compound & symmetry & method & remark & result \\
\hline
RhCo & R-3m & GGA-PBE & - & formation energy from the elements 0.07 eV per atom \\
In5AlN6 & R3 & DFT-LDA & doubtful: the gap is so narrow that the bands may be inverted & m_h* (harmonic average over directions) 0.152 m₀ \\